Calculated properties

oxygen interstitial (O_i) in amorphous InGaZnO4 (at a site where it rests at charge 0 as a peroxide ion, with O bonded to Ga at 1.94 Å, Ga at 2.32 Å, and O bonded to Ga at 1.89 Å, Zn at 2.27 Å, Zn at 2.36 Å) was studied in DD-PBE0 (remark: a learned potential made the glass; not checked against measurements, and a related check on crystals missed; a single hole may be bound too weakly; one site in one model), where its effective correlation energy U equals -1.18 eV. Within HSE06 (relaxed in HSE06), a peroxide O-O dimer (self-trapped holes, defect charge +2) in amorphous In-Zn-O (1:3 In:Zn) (at most a few Å from an O site at E_VBM, starting coordination 4 × Zn (r = 1.90, 1.92, 2.01, 2.06 Å)) (remark: a learned potential made the glass; not checked against measurements, and a related check on crystals missed; one site in one model) is found to have an effective correlation energy U of -0.93 eV. Within r²SCAN, the O-site N dopant in amorphous InGaZnO (In/Ga/Zn = 1/1/4) (O site originally coordinated by Ga (1.84 Å), two Zn (1.99 and 2.25 Å) and In (2.18 Å)) (remark: a learned potential made the glass; not checked against measurements, and a related check on crystals missed; a single hole may be bound too weakly; one site in one model) is found to have an effective correlation energy U of 0.47 eV. H interstitial near the amorphous HfO2/amorphous Al2O3 interface (within amorphous Al2O3, 1.9 Å off interface 2, attached to 1 O in charge state q = +1, to 2 Hf in charge state q = -1) was studied in TASK (remark: one site in one model; the H stays a proton, with its electrons on the stack's own atoms; its depth differs with its charge; the same calculation in HSE06 missed its lab check), where its effective correlation energy U (charge 0) equals -2.10 eV. an O vacancy near the interface, SiO2 on Si3N4 (interface 1, depth 0.2 Å into a-Si3N4, 2 silicon neighbors) was studied in HSE (remark: one site in one model; the defect moves or rebonds away from this site; not converged with the cell's size; this method missed its lab check), where its effective correlation energy U (charge +1) equals -1.23 eV. Within r²SCAN, (O2)_i in a-InGaO (In:Ga = 1:1) (cavity-adjacent position occupied in the 0 charge state by spin-triplet O2, both O atoms uncoordinated by metal) (remark: a learned potential made the glass; not checked against measurements, and a related check on crystals missed; one site in one model) is found to have an effective correlation energy U of 0.16 eV. Within TASK, V_O near the a-Al2O3/a-InGaZn4O7 interface (distance to interface 1 = 0.7 Å, in a-Al2O3, nearest neighbors 2 × Al, 1 × Zn) (remark: one site in one model; includes a wider rearrangement of the stack; not converged with the cell's size; a lower structure may be missing; the same calculation in HSE06 missed its lab check) is found to have an effective correlation energy U (charge +1) of -1.28 eV. Within DD-PBE0, O interstitial in 2:1:3 (In:Ga:Zn) amorphous In-Ga-Zn oxide (at a site where it rests at charge 0 as a peroxide ion, with O bonded to Zn at 1.90 Å, Zn at 2.05 Å, and O bonded to Zn at 2.08 Å, Zn at 2.12 Å, In at 2.14 Å) (remark: a learned potential made the glass; not checked against measurements, and a related check on crystals missed; a single hole may be bound too weakly; one site in one model) is found to have an effective correlation energy U of -0.31 eV. O interstitial in amorphous Ga-Zn-O (Ga:Zn = 1:5) (at a site where it rests at charge 0 as a peroxide ion, with O bonded to Ga at 1.93 Å, Zn at 2.03 Å, Zn at 2.18 Å, and O bonded to Zn at 2.07 Å, Ga at 2.25 Å) was studied in HSE (remark: a learned potential made the glass; not checked against measurements, and a related check on crystals missed; a single hole may be bound too weakly; one site in one model), where its effective correlation energy U equals -0.23 eV. Within r²SCAN, O interstitial in amorphous Ga-Zn-O (Ga:Zn = 5:1) (at a site where it rests at charge 0 as a peroxide ion, with O bonded to Ga at 1.87 Å, and O bonded to Ga at 1.87 Å, Ga at 2.11 Å) (remark: a learned potential made the glass; not checked against measurements, and a related check on crystals missed; a single hole may be bound too weakly; one site in one model; includes a lasting rearrangement of the glass) is found to have an effective correlation energy U of -0.26 eV. Within HSE, O interstitial near the amorphous HfO2/amorphous SiO2 interface (in SiO2 (amorphous), d = 0.7 Å from interface 2, bonded neighbours 1 Hf + 1 Si and 2 Hf + 1 Si in charge states 0 and -2, respectively) (remark: one site in one model; the defect moves or rebonds away from this site; its depth differs with its charge; this method missed its lab check) is found to have an effective correlation energy U (charge -1) of -0.52 eV. substitutional N on the O site in amorphous In-Zn-O (In:Zn = 1:1) (O site originally coordinated by two Zn at 1.87 and 1.95 Å and one In at 2.03 Å) was studied in HSE (remark: a learned potential made the glass; not checked against measurements, and a related check on crystals missed; a single hole may be bound too weakly; one site in one model), where its effective correlation energy U equals 0.29 eV. Within TASK, V_N near the Al2O3/Al0.25Ga0.75N(0001) interface (z = 1.5 Å into the Al0.25Ga0.75N from interface 1, Al0.25Ga0.75N Ga face (0001) against Al2O3, coordinated by 1 Al and 3 Ga) (remark: one site in one model; the defect moves or rebonds away from this site; the same calculation in HSE06 missed its lab check) is found to have an effective correlation energy U (charge 0) of -0.87 eV. Within r²SCAN, H_i at the Si3N4/GaN interface for both polarities of GaN (5.4 Å into the GaN from interface 2, the N face, (000-1), of GaN against Si3N4, bonded to 1 Ga + 1 N at charge +1, bonded to 3 Ga at charge -1) (remark: one site in one model; the H stays a proton, with its electrons on the stack's own atoms; the same calculation in HSE06 missed its lab check) is found to have an effective correlation energy U (charge 0) of -1.51 eV. V_O near the a-SiO2/a-InGaZnO4 interface (0.8 Å from interface 1 in a-InGaZnO4, coordinated by 1 Ga, 1 In and 1 Si) was studied in HISS (remark: one site in one model; a lower structure may be missing; the same calculation in HSE06 missed its lab check), where its effective correlation energy U (charge +1) equals -1.22 eV. Within HSE06 (relaxed in HSE06), a defect of charge +2 consisting of holes self-trapped as a peroxide in non-crystalline Ga2O3 (on atoms within a few Å of an O site at the top of the valence band, originally bonded to Ga at 1.76 Å, Ga at 1.83 Å) (remark: a learned potential made the glass; not checked against measurements, and a related check on crystals missed; one site in one model) is found to have an effective correlation energy U of -0.91 eV. hydrogen interstitial near the interface between orthorhombic Hf0.5Zr0.5O2(100) and amorphous SiO2 (within amorphous SiO2, 0.9 Å off interface 1, attached to 1 O in charge state q = +1, to 1 Si in charge state q = -1) was studied in HSE (remark: one site in one model; the H stays a proton, with its electrons on the stack's own atoms; this method missed its lab check), where its effective correlation energy U (charge 0) equals -2.96 eV. A Si dangling bond (backed by three Si, a centre of the Pb family) near the interface of SiO2/Si(001) interface (model 4) (1.3 Å from interface 1 on the Si side) was studied in HISS (remark: one site in one model; the same calculation in HSE06 failed its lab check), where its effective correlation energy U (charge 0) equals 1.41 eV. Within HSE, V_O near the a-ZrO2/a-Al2O3 interface (interface 1, depth 5.4 Å into a-ZrO2, 3 zirconium neighbors) (remark: one site in one model; a lower structure may be missing; this method missed its lab check) is found to have an effective correlation energy U (charge +1) of -0.21 eV. Within r²SCAN, an intact O2 molecule in the interstitial space of amorphous In–Ga–Zn oxide (In/Ga/Zn = 3/1/2) (cavity-adjacent position occupied in the 0 charge state by spin-triplet O2, both O atoms uncoordinated by metal) (remark: a learned potential made the glass; not checked against measurements, and a related check on crystals missed; one site in one model; includes a lasting rearrangement of the glass) is found to have an effective correlation energy U of -0.18 eV. Within HSE, the O-site N dopant in amorphous InGaZnO (In/Ga/Zn = 2/3/1) (mean value over the sites) (remark: a learned potential made the glass; not checked against measurements, and a related check on crystals missed; a single hole may be bound too weakly) is found to have an effective correlation energy U of -0.29 eV. an O vacancy near the interface of amorphous Al2O3 on amorphous In3GaZn2O8 (2.8 Å into the amorphous In3GaZn2O8 from interface 2, at a site bonded to 1 Ga + 1 In + 1 Zn) was studied in TASK (remark: one site in one model; includes a wider rearrangement of the stack; not converged with the cell's size; a lower structure may be missing; the same calculation in HSE06 missed its lab check), where its effective correlation energy U (charge +1) equals -0.76 eV. Within HSE06 (relaxed in HSE06), the O-site N dopant in amorphous InGaZnO (In/Ga/Zn = 1/3/2) (nearest neighbors of the original O atom: Ga (1.84 Å), Zn (1.98 Å), Ga (2.01 Å), Zn (2.16 Å)) (remark: a learned potential made the glass; not checked against measurements, and a related check on crystals missed; one site in one model) is found to have an effective correlation energy U of -0.77 eV. Within TASK, an O vacancy near the interface of amorphous HfO2 on amorphous In3GaZn2O8 (5.5 Å into the amorphous In3GaZn2O8 from interface 2, at a site bonded to 1 Ga + 1 In + 1 Zn) (remark: one site in one model; a nearby site is lower; a lower state of another sort isn't counted; not converged with the cell's size; a lower structure may be missing; the same calculation in HSE06 missed its lab check) is found to have an effective correlation energy U (charge +1) of -0.47 eV.